DFT results

With BEEF-vdW, we obtain for Na2AgAsS4 (I-4) a hole effective mass (harmonic mean over directions) of 1.225 m₀.
Calculations on LaScPt2Zn (I-4m2) (+1.5% biaxial strain in the (001) plane) with HSE06 yield a frequency of the lowest Γ-point optical mode (negative values denote imaginary frequencies) of 70.01 1/cm.
Calculations on rhombohedral Cd4HgSSe4 (R3m) (-0.8% biaxial strain parallel to (0001)) with PBEsol yield an E_strained − E_unstrained of 0.967 meV per atom and an average in-plane stress (tensile positive) of -0.704 GPa.
With r2SCAN, we obtain for orthorhombic Sr2OI2 (Ibam) (+2% equibiaxial strain in (100), other strain components zero) a frequency of the lowest Γ-point optical mode (negative values denote imaginary frequencies) of 35.37 1/cm, a mean clamped-ion dielectric constant of 3.573 and a mean long-wavelength refractive index of 1.890.